Computed values

Within LAK on r²SCAN geometries, an O atom (bonded to 3 In; 2.83 Å from the defect) at an O vacancy (charge +2; the missing O was bonded to 3 In and 1 Ga; nearest metals In at 2.2 Å, In at 2.3 Å, Ga at 2.3 Å, In at 2.7 Å and In at 3.4 Å) in melt-quenched amorphous InGaZnO₄ (quench rate 270 K/ps) (remark: such values missed their lab check; a learned potential made the glass; the structure isn't a minimum in HSE06) is found to have a nuclear quadrupole coupling constant C_Q of ¹⁷O of 3.36 MHz.